As4Te5I2 [No. 166] by HSE06 → computed smallest direct gap 0.93 eV
zirconium(IV) bromide (ZrBr4) [No. 65] by HSE06 → computed smallest direct gap 2.26 eV
RbAcSiSe4 [No. 11] by HSE06 → computed smallest direct gap 3.20 eV
KNaO (potassium sodium oxide) [No. 129] by HSE06 → computed smallest direct gap 3.94 eV